We ran r²SCAN on Li2Nb3N4 (space group R-3m) and found that its mass density is 6.47 g cm⁻³, its decomposition energy (negative if stable) is 149 meV per atom, its atomisation energy per atom is 5.68 eV per atom and its total density of states (TDOS) at E_F is 0.36 per eV per atom.
When actinium nitride (space group Fm-3m) is calculated with r²SCAN, the mass density is 9.44 g cm⁻³, the decomposition energy (negative if stable) is 5 meV per atom, the atomisation energy per atom is 5.44 eV per atom and the total density of states (TDOS) at E_F is 0.03 per eV per atom.
We ran r2SCAN+rVV10 on CsCuZrSe3 (space group Cmcm) and found that its mass density is 5.50 g cm⁻³, its decomposition energy (negative if stable) is -87 meV per atom and its atomisation energy per atom is 4.50 eV per atom.
When Y2HPO2 (space group Cmcm) is calculated with r2SCAN+D4, the mass density is 4.62 g cm⁻³.
When NaSr2Y2AsS4 (space group C2/m) is calculated with r²SCAN, the mass density is 3.83 g cm⁻³, the decomposition energy (negative if stable) is 70 meV per atom and the atomisation energy per atom is 4.90 eV per atom.
We ran r²SCAN on RuRhAl5Si (space group P-6m2) and found that its mass density is 5.11 g cm⁻³, its decomposition energy (negative if stable) is 51 meV per atom, its atomisation energy per atom is 4.89 eV per atom and its total density of states (TDOS) at E_F is 0.30 per eV per atom.
We ran r²SCAN on LiZn2Sb (space group Fm-3m) and found that its mass density is 5.63 g cm⁻³, its decomposition energy (negative if stable) is 355 meV per atom, its atomisation energy per atom is 1.75 eV per atom and its total density of states (TDOS) at E_F is 0.22 per eV per atom.
When CaCu2Al (space group Pna21) is calculated with PBEsol, the mass density is 4.67 g cm⁻³, the decomposition energy (negative if stable) is 9 meV per atom and the total density of states (TDOS) at E_F is 0.33 per eV per atom.